Simulation summary

Mg2Cd3AgCu2 (C222) was studied in SevenNet-l3i5 (machine-learned potential) (remark: doubtful: the cell and its end members may not have kept one structure), where its energy of mixing from MgAg2Cu and MgCd2Cu in the I4/mmm structure equals -10.84 meV/atom.